We ran DFT (PBEsol) on Zn diffusion along the Σ7 (321)[-111] symmetric tilt grain boundary in fcc Rh (remark: the same calculation in r2SCAN missed its lab check) and found that its sum of migration energy along [$\bar{1}$11] and any defect formation energy is 2.03 eV and its sum of migration energy along [1$\bar{4}$5] and any defect formation energy is 2.03 eV.